Calculated properties

At the r2SCAN+rVV10 level, a surface Ni atom (bonded to 5 Si, and to Mg of the adsorbate; 0.1 Å below the adsorbate-free surface's top heavy atom) beside adsorbed MgCp2 (with a ligand detached from its metal) on bare NiSi(010), in the setting Pnma, whose b is the shortest axis (coverage 0.89 per nm²) (remark: the thin slab distorts; the surface is metastable, as it has a lower form; partly dissociated, with a bond stretched by over 18%; at best metastable, as a reacted form is lower) shows a shortest Ni–Si bond of 2.27 Å, a longest Ni-Si bond distance of 2.64 Å and a distance from surface Ni to the bonded Mg atom of the adsorbate of 2.65 Å.
According to PBEsol, the band of the skeletal bend at C bonded to two C, Co and N (the 3rd highest in wavenumber of 3 such; one mode per cell) at the reacting site after the step aniline → NHPh* + H* (aniline dissociates at a bond to H) on clean (0001) surface of cobalt (supercell cross-section 0.8 nm²) (remark: such values missed their lab check in r2SCAN+rVV10; the product may have lower forms) has a harmonic wavenumber of 461 cm⁻¹.
According to r2SCAN + T-matrix and Boltzmann transport, Zn incorporated on the Si sublattice (Zn_Si) in 4H-silicon carbide (4H, Si(h) site, q = -1, S = 1/2, n_def = 1×10²⁰ cm⁻³, no phonon-carrier scattering) (remark: this method missed its lab check on dopants that give free carriers; the defect's scattering is probably a little low; leaves out scattering by the defect's spin or reorientation; rough, as its electronic state depends on the k-points) has a lattice thermal conductivity perpendicular to the c axis at 300 K of 186 W/(m·K) and a c-axis lattice thermal conductivity κL at 300 K of 169 W/(m·K).
At the DD-PBE0 + transition-state theory with r2SCAN prefactors level, interstitial F in non-crystalline Ga-Zn oxide of metal ratio Ga:Zn = 1:5 (mean across sites) (remark: a learned potential made the glass; not checked against measurements; a lower hop is often missed; one hop doesn't show how mobile it is) shows a log10(rate/s⁻¹) of the lowest-barrier F hop to a new site, q = -1, T = 100 °C of 1.6, a log10(rate/s⁻¹) of the lowest-barrier F hop to a new site, q = -1, T = 250 °C of 4.7 and a log10(rate/s⁻¹) of the lowest-barrier F hop to a new site, q = -1, T = 400 °C of 6.5.
According to r2SCAN-D4//ωB97X-D3(BJ), gaseous Se(NEtMe)2 (name: bis(ethylmethylamido)selenium) (remark: not checked against measurements; the ion is at best metastable) has an IE_ad of 6.84 eV.
At the PBEsol ΔSCF on r2SCAN geometries level, interstitial Se (Se_i) in zinc-blende ZnSe (space group F-43m) (charge 0, atom: Se with 1 Se at 2.33 Å and 2 Zn at 2.37 to 2.47 Å, part of the defect) (remark: such values missed their lab check, which had only other elements) shows a binding-energy shift of the Se 3d photoemission peak from its position in the defect-free material of -0.27 eV.
According to RPBE//r2SCAN+rVV10, Ge(110) terminated with 1 ML H (one per top Ge atom) and carrying an extra 1.5 H/nm² (1.36 nm^2 surface supercell) (remark: a rebuilt layer, which a real surface needn't reach; r2SCAN+rVV10 missed its lab check on level shifts) has a shift of the vacuum level from the unmodified surface, relative to the potential deep in the slab of 0.04 eV.
At the ωB97X-D3(BJ) level, the gas-phase proton-transfer reaction Sn(CH3)4 + CH3OH → Sn(CH3O)(CH3)3 + CH4 shows an activation entropy ΔS‡ at 298 K and 1 bar for the singlet pathway from isolated reactants of -152.1 J/(mol K) and a vibrational zero-point component of Δ‡H on the singlet PES referenced to the separated reactants of -6.5 kJ/mol.
According to r2SCAN, the Pt interstitial (Pt_i) in hafnon (hafnium orthosilicate) (ground-state configuration along the migration path) (remark: not checked against measurements) has a V_rel (q = 0) of 11.7 Å^3.
According to HSE06, the complex formed by Te at a substitutional site and Pt at a substitutional site (Te_Si–Pt_Si) in diamond cubic silicon (spin magnetic moments of 0 and 1 μB in charge states +2 and +1, respectively) has a mass-weighted structural difference ΔQ = (Σ mi ΔR_i²)^½ between charge states +2 and +1 of 1.98 amu^½ Å and a largest atom displacement on changing charge state, +2/+1 of 0.11 Å.
According to rev-vdW-DF2//r2SCAN+rVV10, the etch reaction ScF3(s) + CH3COOH(g) → ScF2(CH3COO)(g) + HF(g) of ScF3 (bulk) (space group Pm-3m) (remark: only r2SCAN+rVV10 has a lab check's verdict) has a total reaction energy per atom removed of 2.86 eV.
At the one-shot HSE06 on r2SCAN+rVV10 orbitals and geometries level, an antipolar o-Hf0.5Zr0.5O2 (001) film (Pbca, freestanding, 6 cation layers thick) (indexed on a 10.0 × 5.2 × 5.1 Å cell, Hf and Zr in alternate planes, bare, doped with 1 Si for Hf per 53 Å² cell, dopants in the middle layers) (remark: not checked against measurements) shows an energy to dissolve Si, consuming low cristobalite and producing monoclinic HfO2 of 2.290 eV per Si.
At the r2SCAN level, the N interstitial (N_i) in cubic lanthanum(III) oxide (space group Ia-3) shows a QTAIM charge of the N atom with the defect in the +3 charge state of 0.43 e, a QTAIM charge of the N atom with the defect in the +2 charge state of 0.08 e, a QTAIM charge of the N atom with the defect in the 0 charge state of -0.64 e, a QTAIM charge of the N atom with the defect in the -1 charge state of -1.04 e and a QTAIM charge of the N atom with the defect in the -3 charge state of -1.66 e.
According to ωB97M-V/SMD//B3LYP-D4, the transition state in the aqueous oxidation of the Ge-Ge bond of Ge(GeH3)(SiH3)(OH)-GeH3 (a cluster model of SiGe) by H2O2 (3 further explicit waters, etchant at 1 mol/L, one-step oxidation; at this point: 2 Ge-O bonds form, Ge-Ge breaks and O-O breaks) has a Wiberg bond order (WBO) of the germanium–germanium bond to the leaving group of 0.75, an IAO partial charge of the central Ge of 0.52 e, an IAO atomic charge on the departing Ge atom of 0.27 e and a Wiberg bond index (WBI) for the incipient Ge–O bond of 0.38.
According to r2SCAN, an isolated 2.45 nm thick (0001) slab of ditantalum nitride (space group P-3m1) (15 atomic layers thick, Ta surface and N subsurface layers 1.26 Å apart on each side before relaxation, [11-20] transport at 300 K, resolved by projection onto atom-centered spheres) has a fraction of the ballistic conductance carried by layer 1 from the top (Ta) of 8.2 %, a fraction of the ballistic conductance carried by layer 2 from the top (N) of 1.6 %, a fraction of the ballistic conductance carried by layer 3 from the top (Ta) of 8.3 %, a fraction of the ballistic conductance carried by layer 4 from the top (Ta) of 8.6 %, a fraction of the ballistic conductance carried by layer 5 from the top (N) of 1.8 % and a fraction of the ballistic conductance carried by layer 6 from the top (Ta) of 11.6 %.
At the r2SCAN level, Cl on P's site in Ga3AlP4 (space group P-43m) (an ordered alloy) shows a number of singly occupied orbitals in the +2 charge state of 0.0, a number of singly occupied orbitals in the +1 charge state of 1 and a number of singly occupied orbitals in the 0 charge state of 0.0.
According to ωB97M-V/SMD//B3LYP-D4, the wet-etch step in which aqueous F⁻ breaks the Si-Ge bond of the SiGe cluster model Si(GeH3)(OH)2-GeH3 (explicit solvation by 4 further H2O, 1 mol dm⁻³ etchant, by an associative mechanism) (remark: this method missed its lab check) has an electronic energy of the entrance-channel complex relative to the separated-reactant asymptote of -57.6 kJ/mol, a TS1 electronic energy relative to the free reactants (Si-F bond forms) of -38.6 kJ/mol, a relative electronic energy of the first intermediate (adduct, separated reactants = 0) of -53.4 kJ/mol, an electronic energy of the second transition state (Si–Ge bond breaking) with respect to the isolated reactants of -43.6 kJ/mol, an electronic energy of the post-cleavage intermediate Int2 (new ligand on the central atom) relative to the separated-reactant asymptote of -65.7 kJ/mol and an electronic energy of the hydrogen-transfer transition state (TS3) referenced to the infinitely separated reactants of -40.2 kJ/mol.
According to HSE06 ΔSCF on r2SCAN geometries, the complex formed by the H interstitial and Mg incorporated on the In sublattice (H_i–Mg_In) in zinc-blende indium(III) phosphide (space group F-43m) (charge 0, atom: Mg with 1 H at 2.06 Å and 3 P at 2.44 to 2.45 Å, part of the defect) (remark: such values missed their lab check, which had only other elements; one k-point can split like atoms by about 0.3 eV; the frozen core may make Mg's shifts 10 to 20% too large) has a Mg 2p core-level binding energy shift relative to substitutional Mg on the In site in charge state -1 of 0.86 eV.
According to r2SCAN on HSE06 geometries, Ca on Al's site next to Cl on O's site in α-Al2O3 (space group R-3c) (charge +1, spin 1/2, about C1 symmetry, nucleus: Ca with 7 O at 2.09 to 2.86 Å and 1 Cl at 2.51 Å, part of the defect, 4.0 Å from the atom with the most spin) has a calcium-43 NQCC of -5.14 MHz and a net unpaired spin inside the atomic Voronoi polyhedron of 0.017 electrons.
At the HSE06-D3(BJ) on r2SCAN+rVV10 geometries level, a bilayer of H-WSTe (Te-W-S from the bottom) on H-WSTe (S-W-Te from the bottom) sliding from AbA BcB to AbA CaC stacking (stacking order: bottom → top, anions: uppercase) (remark: not checked against measurements) shows a change in the electrostatic potential step (top vacuum minus bottom vacuum) of 33.7 mV and a switchable 2D polarisation (half the magnitude of the change in vertical dipole per unit area) of 0.149 pC/m.
According to r2SCAN, a Ga atom (bonded to 4 O; 2.76 Å from the defect) at an O vacancy holding two H (charge +2; as one H on metal and a hydroxyl; the missing O was bonded to 3 Ga; nearest metals Ga at 1.5 Å, Zn at 2.9 Å, Ga at 3.0 Å, Ga at 3.0 Å and Ga at 3.0 Å) in amorphous InGaZnO_x (In/Ga/Zn molar ratio 1/4/1) (remark: such values missed their lab check; a learned potential made the glass; includes a lasting rearrangement of the glass) has a ⁷¹Ga quadrupolar coupling constant C_Q of 26.3 MHz and an EFG asymmetry parameter η of 0.29.
According to r2SCAN, Al incorporated on the Y sublattice (Al_Y) in bixbyite yttrium(III) oxide (C2 geometry, q = 0) has an interatomic distance d_Al–O from the defect Al, averaged over 4 adjacent O atoms of 1.871 Å and a net μ_spin of 0 μB.
According to HISS, a Si dangling bond (backed by three Si, a centre of the Pb family) near the interface of Si(001)/SiO2 system (0.9 Å into the Si from interface 1, total charge 0, reaction: Si-H + H2O → Si-OH + H2) (remark: one path at one site in one model; the reactants have a lower arrangement; not checked against measurements) has an energy of the initial state with respect to a lone neutral passivated site and a free H2O molecule of 0.33 eV.
According to r2SCAN+rVV10, the etch step (*N)3SiF + HF(g) + NH3(g) → (*N)2SiF2 + *NH + NH3(g) (HF breaking the Si-N back bond, with NH3 as the proton's relay) on amorphous Si3N4 with 4.3 F and 4.3 NH per nm² (at the Si that starts bonded to F at 1.58, N at 1.73, N at 1.77 and N at 1.80 Å, whose 1.80 Å bond breaks, 1.16 nm² cell) (remark: not checked against measurements; its edge-sharing tetrahedra may be unusually reactive; one patch of a glass that a learned potential made; one site of one small amorphous model; the surface is metastable, as it has a lower form) has a reaction energy ΔEr (free reactants → free products) of -2.05 eV, an energy change on forming the adsorbed products from the separated reactants of -2.64 eV and a desorption energy of the gas-phase product of 0.59 eV.
According to r2SCAN+rVV10, Re_2 cluster on monolayer WS2 (remark: this method missed its lab check; reactions weren't searched for, so a lower one may exist) has an energy of the surface-bond-breaking configuration relative to the lowest-energy intact configuration of -2.89 eV.
At the G0W0@ωB97X-D3(BJ)//ωB97X-D3(BJ) level, gaseous ZrHF2 (name: difluorohydridozirconium) (remark: not checked against measurements) shows a binding energy of occupied level 7, counted from the highest, with levels of like energy grouped of 34.4 eV, a binding energy of occupied level 8, counted from the highest, with levels of like energy grouped of 35.5 eV, a binding energy of occupied level 9, counted from the highest, with levels of like energy grouped of 37.8 eV, a binding energy of occupied level 10, counted from the highest, with levels of like energy grouped of 38.8 eV, a binding energy of occupied level 11, counted from the highest, with levels of like energy grouped of 38.9 eV and a binding energy of occupied level 12, counted from the highest, with levels of like energy grouped of 39.9 eV.
According to r2SCAN, substitutional As on the Si site near the Si(001) surface covered with Si4O5N2 (1.6 Å into the amorphous Si4O5N2 from interface 2, at a site bonded to 1 N + 3 O, Fermi level at the VBM of Si, against grey As and Si) (remark: one site in one model; includes a wider rearrangement of the stack; not checked against measurements) has a formation energy for a defect charge of 0 of 4.75 eV and a formation energy for a defect charge of -1 of 5.56 eV.
At the ωB97X-D3(BJ) level, gaseous RhH(EtCp)Br shows an electric dipole moment of 6.25 D.
At the r2SCAN+rVV10 level, the etch step (*O)3SiH + H2O(g) → (*O)2SiH(OH) + *OH (H2O breaking the Si-O back bond) on (101) face of α-cristobalite SiO2 carrying 4.9 Si–H per nm² (supercell cross-section 1.63 nm²) (remark: this method missed its lab check on barriers) shows an E_act (adsorbed reactants → TS) of 1.47 eV, a barrier height relative to the separated reactants of 1.18 eV, a reverse barrier of 0.73 eV and an Ea,overall (largest value of later-state energy minus earlier-state energy) of 1.47 eV.
According to HSE06, S on O's site next to interstitial H in monoclinic HfO2 (space group P21/c) (in its lowest form at each charge) (remark: not checked against measurements) has a ΔV_rel (q = +3, EF = EV) of 9.8 Å^3, a V_rel (q = +3, EF = CBM) of 10.0 Å^3, a biaxial strain coefficient of the formation energy ((001) plane, tensile strain positive) in charge state +3, Fermi energy at the valence-band maximum of -196 meV/% and a slope of defect formation energy vs. tensile strain, uniaxial stress along [100], charge +3, Fermi level at the valence band edge of -1 meV/%.
At the LAK on r2SCAN geometries level, an In atom (bonded to 4 O and 1 H; to 5 O without the defect; 1.90 Å from the defect) at an O vacancy holding one H (charge +1; as H on metal; the missing O was bonded to 1 In, 1 Ga and 2 Zn; nearest metals In at 2.0 Å, Zn at 2.1 Å, Zn at 2.3 Å, Ga at 2.5 Å and In at 3.6 Å) in amorphous InGaZnO_x (In/Ga/Zn molar ratio 3/2/1) (remark: such values missed their lab check, which had only other elements; a learned potential made the glass; includes a lasting rearrangement of the glass) shows a ¹¹⁵In nuclear quadrupole coupling constant (C_Q) of -112 MHz.
At the RPBE//rev-vdW-DF2 level, the reaction Cu(Cp)* → Cu* + (Cp)* on Al/Cu-terminated θ-CuAl2(101) (remark: the saddle has no imaginary mode on a rigid slab; the surface itself rearranges) shows an activation barrier relative to the adsorbed reactant of 0.04 eV.